With DFT (r2SCAN), we obtain for tetragonal SrPdF₄ (space group I4/mcm) a crystallographic density D_x of 4.95 g/cm3, a decomposition energy ΔE_d (compound minus competing phases) of -5 meV/atom and a cohesive energy of 4.39 eV/atom. When it is measured, the density is 5 g/cm³ (KBrF4 type, X-ray). With r²SCAN+rVV10, we obtain for La32RuTe23 (space group I-4) a crystallographic density D_x of 7.05 g/cm3, a decomposition energy ΔE_d (compound minus competing phases) of 38 meV/atom, a cohesive energy of 5.06 eV/atom and an electronic DOS g(E_F) of 0.49 per eV per atom. With r²SCAN+rVV10, we obtain for orthorhombic Mo₈TcSb (space group Cmcm) (spin polarisation off) a crystallographic density D_x of 9.93 g/cm3, a cohesive energy of 5.75 eV/atom and an electronic DOS g(E_F) of 0.477 per eV per atom. Calculations on tetragonal La₂CdSe₄ (space group I4̄2d) with r²SCAN+rVV10 yield a crystallographic density D_x of 6.42 g/cm3, a decomposition energy ΔE_d (compound minus competing phases) of 74 meV/atom and a cohesive energy of 4.76 eV/atom. As measured, La2CdSe4 (Th3P4 type, I-43d) has a density of 6.63 g/cm³. Calculations on trigonal Hf₂TiC₃ (space group P3̄m1) with DFT (r2SCAN) yield a crystallographic density D_x of 10.40 g/cm3, a decomposition energy ΔE_d (compound minus competing phases) of 41 meV/atom, a cohesive energy of 7.72 eV/atom and an electronic DOS g(E_F) of 0.12 per eV per atom. Calculations on La3AuN (space group Cmcm) with DFT (PBEsol) yield a crystallographic density D_x of 8.51 g/cm3, a decomposition energy ΔE_d (compound minus competing phases) of 37 meV/atom and an electronic DOS g(E_F) of 1.03 per eV per atom. With DFT (r2SCAN), we obtain for hexagonal Hf₅Ti₂Sn₂N₆ (space group P6̄m2) a crystallographic density D_x of 10.87 g/cm3, a decomposition energy ΔE_d (compound minus competing phases) of 58 meV/atom, a cohesive energy of 6.63 eV/atom and an electronic DOS g(E_F) of 0.33 per eV per atom. Calculations on Hf2Ge (space group I4/mcm) with DFT (r2SCAN) yield a crystallographic density D_x of 12.39 g/cm3, a decomposition energy ΔE_d (compound minus competing phases) of -55 meV/atom, a cohesive energy of 6.25 eV/atom and an electronic DOS g(E_F) of 0.37 per eV per atom. With r²SCAN+rVV10, we obtain for tetragonal ordered In₀.₅Al₀.₅P (space group I4̄2d) a crystallographic density D_x of 3.72 g/cm3, a decomposition energy ΔE_d (compound minus competing phases) of -2 meV/atom and a cohesive energy of 3.91 eV/atom. With r²SCAN+rVV10, we obtain for trigonal Al₃SbTe₂ (space group P3m1) a crystallographic density D_x of 4.13 g/cm3, a decomposition energy ΔE_d (compound minus competing phases) of 35 meV/atom and a cohesive energy of 3.51 eV/atom. Calculations on monoclinic Ac₂MgSiN₄ (space group P2₁/m) with r²SCAN+rVV10 yield a crystallographic density D_x of 7.92 g/cm3, a decomposition energy ΔE_d (compound minus competing phases) of 20 meV/atom and a cohesive energy of 5.60 eV/atom. With r²SCAN+rVV10, we obtain for tetragonal Mn₄VS₅ (space group I4/m) a crystallographic density D_x of 4.27 g/cm3, a decomposition energy ΔE_d (compound minus competing phases) of 30 meV/atom and a cohesive energy of 4.54 eV/atom.